Calculated properties

r2SCAN+U predicts that MnAgSbO4F2 (P21/c) has a total magnetic moment per atom of 0.00 Bohr magnetons per atom.